At the r²SCAN level, Ga3 Nb1 V4 (space group #229) (remark: metallic, and in good metals electrons carry most of the heat) shows a Debye sound velocity of 2.66 km s⁻¹, a maximum speed of sound in any direction of 6.42 km s⁻¹, a min. single-crystal sound speed (all directions) of 1.22 km s⁻¹, a Zac (polycrystalline) of 37.3 MRayl and a κ_min (Cahill, 300 K) of 0.87 W m⁻¹ K⁻¹. According to r²SCAN, m-ZrO2 has a Debye sound velocity of 4.39 km s⁻¹, a maximum speed of sound in any direction of 8.39 km s⁻¹, a min. single-crystal sound speed (all directions) of 3.15 km s⁻¹, a Zac (polycrystalline) of 42.4 MRayl and a κ_min (Cahill, 300 K) of 1.30 W m⁻¹ K⁻¹.